Computed values

Q: What does PBEsol give for a Cd-on-In substitution (11-fold site) in CaPtIn5 intermetallic (P4/mmm) (1 out of 20)?
A: The average DOS within approximately ±0.4 eV of the Fermi level is 0.330 states/eV per atom.

Task: estimate the PBEsol result for neutral antisite Al on the Co sublattice in Co2AgAl3 intermetallic (P4/mmm) (supercell size: 24 atoms).
Answer: average DOS within approximately ±0.4 eV of the Fermi level 0.426 states/eV per atom, spin polarization near the Fermi level 4.94 %, net magnetic moment of the simulation cell (spin only) 2.013 Bohr magnetons and highest spin magnetic moment among all atomic sites 0.432 Bohr magnetons

Q: What does PBEsol give for MgLa2 intermetallic (I4/mmm)?
A: The average DOS within approximately ±0.4 eV of the Fermi level is 1.197 states/eV per atom.

Task: estimate the HSE06 result for a Ti-on-Sc substitution in Sc2NiAl8 intermetallic (P4/mmm) (1 out of 8).
Answer: average DOS within approximately ±0.4 eV of the Fermi level 0.268 states/eV per atom

Q: What does HSE06 give for a neutral S-on-Rh antisite in RhBiS2 (R-3m) (28-atom cell)?
A: The average DOS within approximately ±0.4 eV of the Fermi level is 0.157 states/eV per atom.

Task: estimate the r2SCAN result for a Bi-on-Mo substitution (3-fold site) in MoReS3Te (Pm) (1 out of 4).
Answer: average DOS within approximately ±0.4 eV of the Fermi level 0.374 states/eV per atom

Task: estimate the r2SCAN+D3(BJ)-ATM result for a Ta-on-Zr substitution (15-fold site) in MgZr3N (magnesium zirconium nitride) (Cmcm) (1 out of 18).
Answer: average DOS within approximately ±0.4 eV of the Fermi level 0.593 states/eV per atom

Task: estimate the optB88-vdW result for Cl substituting for C (site 5 of 7) in Ti3TaNb3C7 (R3m) (3.57% Cl) (remark: doubtful: the average over energy may be far from the value at the Fermi level itself, and can even change the other way).
Answer: average DOS within approximately ±0.4 eV of the Fermi level 0.297 states/eV per atom

Task: estimate the SCAN+rVV10 result for a Hf-on-Nb substitution (4-fold site) in Ba2Nb5O9 (barium niobium oxide) (P4/mmm) (x_Hf = 20%).
Answer: average DOS within approximately ±0.4 eV of the Fermi level 0.241 states/eV per atom

Task: estimate the HISS result for a neutral Hf monovacancy in HfZr2N (hafnium zirconium nitride) (Immm) (supercell size: 36 atoms).
Answer: average DOS within approximately ±0.4 eV of the Fermi level 0.448 states/eV per atom

Q: What does HSE06 give for a neutral Zr monovacancy (next to 3 Mg, 12 Ni and 1 Zr) in MgZr3Ni8 intermetallic (Cm) (supercell size: 36 atoms)?
A: The average DOS within approximately ±0.4 eV of the Fermi level is 0.530 states/eV per atom.

Q: What does LDA give for a neutral Sc monovacancy (next to 3 Ga and 4 Pd) in Sc4PdGa3 intermetallic (Pmm2) (supercell size: 32 atoms)?
A: The average DOS within approximately ±0.4 eV of the Fermi level is 0.820 states/eV per atom.

Q: What does LDA give for an Al-on-Ga substitution in La3Ni4Ga2 intermetallic (C2/m) (1 out of 6)?
A: The average DOS within approximately ±0.4 eV of the Fermi level is 0.801 states/eV per atom.

Q: What does r2SCAN give for PuSb (Fm-3m)?
A: The average DOS within approximately ±0.4 eV of the Fermi level is 1.869 states/eV per atom, the spin polarization near the Fermi level is 91.81 % and the highest spin magnetic moment among all atomic sites is 4.981 Bohr magnetons.
As measured, it has an ordered moment of 0.75 μB (NaCl type, for Pu, ferromagnetic phase).

Task: estimate the PBEsol result for a 2D slab of VSnSe4 (vanadium tin selenide).
Answer: average DOS within approximately ±0.4 eV of the Fermi level 0.458 states/eV per atom, spin polarization near the Fermi level 1.34 % and highest spin magnetic moment among all atomic sites 0.392 Bohr magnetons

Task: estimate the OFR2 result for Pd5Ni7 (Cmmm).
Answer: average DOS within approximately ±0.4 eV of the Fermi level 1.347 states/eV per atom, spin polarization near the Fermi level -62.90 % and highest spin magnetic moment among all atomic sites 0.801 Bohr magnetons

Task: estimate the PBEsol result for Zn substituting for Fe (site 6 of 7) in MnFe7Pt3Ni3 (P4mm) (14.3% Zn).
Answer: average DOS within approximately ±0.4 eV of the Fermi level 0.912 states/eV per atom, spin polarization near the Fermi level -31.12 %, net magnetic moment of the simulation cell (spin only) 22 Bohr magnetons and highest spin magnetic moment among all atomic sites 2.865 Bohr magnetons

Q: What does r2SCAN give for a Li-on-Mg substitution in SrMg2Rh2 intermetallic (I4/mmm) (1 out of 10)?
A: The average DOS within approximately ±0.4 eV of the Fermi level is 0.589 states/eV per atom.

Task: estimate the AM05 result for a Sb-on-Sn substitution in La5AuSn2 intermetallic (Pbam) (1 out of 8).
Answer: average DOS within approximately ±0.4 eV of the Fermi level 1.101 states/eV per atom

Q: What does PBEsol give for Ti2TaP (titanium tantalum phosphide) (Cmcm)?
A: The average DOS within approximately ±0.4 eV of the Fermi level is 0.692 states/eV per atom, the G_Hill is 96.52 GPa, the Hill-averaged Young's modulus is 246.9 GPa, the VRH Poisson's ratio is 0.279, the polycrystalline longitudinal elastic wave velocity v_l is 6.098 km/s and the polycrystalline transverse sound velocity is 3.377 km/s.

Q: What does SCAN+rVV10 give for WSi7GeC7 (Cm) (two solute atoms far from each other)?
A: The average DOS within approximately ±0.4 eV of the Fermi level is 0.188 states/eV per atom.

Task: estimate the r2SCAN result for a Li-on-Al substitution in Cr3Si-type triniobium aluminide (x_Li = 12.5%).
Answer: average DOS within approximately ±0.4 eV of the Fermi level 1.194 states/eV per atom

Q: What does HSE06 give for CoSn8 intermetallic (P31m)?
A: The average DOS within approximately ±0.4 eV of the Fermi level is 0.487 states/eV per atom.

Task: estimate the r2SCAN result for a Hf-on-Sc substitution in Sc2MnPd9 intermetallic (P4/mmm) (1 out of 4).
Answer: average DOS within approximately ±0.4 eV of the Fermi level 0.677 states/eV per atom, spin polarization near the Fermi level -1.80 %, net magnetic moment of the simulation cell (spin only) 9.504 Bohr magnetons and highest spin magnetic moment among all atomic sites 4.247 Bohr magnetons

Q: What does HSE06 give for a neutral N monovacancy (next to 2 Hf and 3 Zr) in Hf4Zr3N8 (hafnium zirconium nitride) (C2/m) (supercell size: 30 atoms)?
A: The average DOS within approximately ±0.4 eV of the Fermi level is 0.189 states/eV per atom.

Task: estimate the vdW-DF-cx result for an In-on-Zn substitution (next to 8 Ca) in Ca6AuZn5 intermetallic (C2/m) (1 out of 15).
Answer: average DOS within approximately ±0.4 eV of the Fermi level 0.591 states/eV per atom

Q: What does HSE06 give for AlB2-type niobium diboride (P6/mmm)?
A: The average DOS within approximately ±0.4 eV of the Fermi level is 0.273 states/eV per atom.

Q: What does HISS give for the neutral Ni self-interstitial in NiSn2 intermetallic (Fm-3m) (supercell size: 24 atoms)?
A: The average DOS within approximately ±0.4 eV of the Fermi level is 0.285 states/eV per atom.

Q: What does PBEsol give for MnPd2Au intermetallic (P4/mmm)?
A: The average DOS within approximately ±0.4 eV of the Fermi level is 0.484 states/eV per atom, the spin polarization near the Fermi level is 18.23 % and the highest spin magnetic moment among all atomic sites is 3.985 Bohr magnetons.

Q: What does HSE06+D3(BJ) give for SnPtSe4 (tin platinum selenide) (P-3m1)?
A: The average DOS within approximately ±0.4 eV of the Fermi level is 0.101 states/eV per atom.

Q: What does N12 give for a Sn-on-Zn substitution in Ni9ZnSb2 (nickel zinc antimonide) (P4/mmm) (1 out of 4)?
A: The average DOS within approximately ±0.4 eV of the Fermi level is 0.775 states/eV per atom, the net magnetic moment of the simulation cell (spin only) is 0.001 Bohr magnetons and the highest spin magnetic moment among all atomic sites is 0.000 Bohr magnetons.

Task: estimate the MS-B86bl result for a Sn-on-Ga substitution (site 2 of 3) in Ca2Au3Ga4Al intermetallic (C222) (1 out of 12).
Answer: average DOS within approximately ±0.4 eV of the Fermi level 0.381 states/eV per atom